{"formula": "c-BAs", "case": "hafnium substitutional on boron, defect charge +1, Hf in a relaxed off-site position, scattering by free carriers excluded, 1e20 defects per cm³", "xc": "HSE06 (partly with r2SCAN force constants) + T-matrix and Boltzmann transport", "remark": "the same calculation in r2SCAN missed its lab check on dopants that give free carriers; from a small supercell, whose images affect the defect strongly", "lattice thermal conductivity κL at room temperature for a boundary mean free path of 20 nm [W m-1 K-1]": 15.2, "lattice thermal conductivity κL at room temperature for a boundary mean free path of 100 nm [W m-1 K-1]": 30.3, "lattice thermal conductivity κL at room temperature for a boundary mean free path of 1000 nm [W m-1 K-1]": 45.2}
{"formula": "OH adsorbed on the Si-terminated (112) surface of tetragonal WSi₂", "xc": "r2SCAN+rVV10//rev-vdW-DF2", "remark": "the same calculation in rev-vdW-DF2 missed its lab check", "ΔE_form (ref. H₂O(g) and H₂(g)) [eV]": -1.54}
{"formula": "O_i in a-In-Ga-Zn-O (In:Ga:Zn = 1:3:6)", "xc": "HISS", "remark": "a learned potential made the glass; not checked against measurements, and a related check on crystals missed", "standard deviation over sites of the Fermi level at which charge states 0 and -2 have equal formation energy [eV]": 0.12, "standard deviation across defect sites of the 0/-2 thermodynamic transition level measured from the valence band edge [eV]": 0.22}
{"formula": "amorphous In-Ga-Zn oxide (In:Ga:Zn = 1:2:1)", "case": "Ga atom (bonded to 5 O; 3.67 Å from the defect) at an O vacancy holding two H (charge 0; as two H on metals; the missing O was bonded to 3 In; nearest metals In at 2.1 Å, In at 2.1 Å, In at 2.1 Å, Ga at 3.2 Å and Zn at 3.7 Å)", "xc": "LAK on r2SCAN geometries", "remark": "such values missed their lab check; a learned potential made the glass", "nuclear quadrupole coupling constant C_Q of ⁷¹Ga [MHz]": -11.2}
{"formula": "wurtzite GaN", "sg": "P63mc", "case": "B on Ga's site next to interstitial N, charge 0, spin 1/2, about Cs symmetry", "xc": "PBEsol on HSE06 geometries", "combined contribution of all boron atoms to the net spin magnetisation [electrons]": 0.01, "combined contribution of all gallium atoms to the net spin magnetisation [electrons]": 0.07, "combined contribution of all nitrogen atoms to the net spin magnetisation [electrons]": 0.93}
{"formula": "gaseous NiO", "case": "name: nickel monoxide", "xc": "ωB97M-V//ωB97X-D3(BJ)", "remark": "the double hybrid and the other functionals disagree", "adiabatic ionization potential [eV]": 9.08}
{"formula": "gas-phase ion-pair formation e⁻ + CaMe → Ca⁺ + CH3⁻ + e⁻", "xc": "ωB97M-V//ωB97X-D3(BJ)", "remark": "not checked against measurements", "thermochemical onset at 0 K [eV]": 7.49}
{"formula": "alpha-Si₃N₄", "sg": "P31c, No. 159", "case": "oxygen at an interstitial site", "xc": "r2SCAN with HSE06 band edges", "remark": "a lower state may be missing; a further charge may be stable", "highest stable defect charge state [e]": 1, "lowest stable defect charge state [e]": -2}